Q: What does binary-encounter-Bethe (BEB) theory on G0W0 levels//ωB97X-D3(BJ) give for gaseous C3H8 (name: propane) (remark: not checked against measurements)?
A: The total electron impact ionisation cross-section at 200 eV is 7.00 Å², the total electron impact ionisation cross-section at 500 eV is 4.06 Å² and the total electron impact ionisation cross-section at 1000 eV is 2.45 Å².

Task: estimate the binary-encounter-Bethe (BEB) theory on G0W0 levels//ωB97X-D3(BJ) result for gaseous TiF2Cl2 (name: dichlorodifluorotitanium) (remark: not checked against measurements).
Answer: total electron impact ionisation cross-section at 200 eV 9.72 Å², total electron impact ionisation cross-section at 500 eV 5.97 Å² and total electron impact ionisation cross-section at 1000 eV 3.69 Å²